Simulation summary

* *CH₂C(CH₂)N → *CH₂C(CH)N + *H on theta-CuAl₂(001) (Al-terminated): RPBE//rev-vdW-DF2 (remark: not checked against measurements; the surface itself rearranges) reaction energy (each species adsorbed separately) 1.09 eV
* Si(100)-(2×1), with one H on each dimer atom, reaction Si-H* + Ru(EtCp)(dmpd) → Si-Ru(dmpd)* + EtCpH (with further changes of bonds; Ru(EtCp)(dmpd) = (2,4-dimethylpentadienyl)(ethylcyclopentadienyl)ruthenium), 1.18 nm² cell: HSE06-D3(BJ)//r2SCAN+rVV10 (remark: not checked against measurements) reaction energy (from the separated reactants to the adsorbed products) 0.27 eV
* α-quartz SiO2 (space group P3221), Al on Si's site next to a vacancy of O, charge 0, spin 1/2, about C1 symmetry, nucleus: Al with 3 O at 1.67 to 1.69 Å, part of the defect, 3.09 Å from the atom with the most spin: PBEsol on HSE06 geometries (remark: this charge is never the stable one; the isotropic part lacks core polarization) isotropic ²⁷Al hyperfine coupling a 74.0 MHz, axial ²⁷Al hyperfine coupling b (A∥ = a + 2b) 7.63 MHz
* am-InGaZnO₄, O atom (bonded to 2 In and 1 Zn; 2.97 Å from the defect) at interstitial H (charge -1; as H on metal; nearest metals Zn at 1.6 Å, In at 1.9 Å, Zn at 2.6 Å, Ga at 3.0 Å and In at 3.3 Å): r²SCAN (remark: such values missed their lab check; a learned potential made the glass; usually not the lowest form at this charge) quadrupole coupling C_Q of ¹⁷O 4.95 MHz, field-gradient asymmetry η 0.71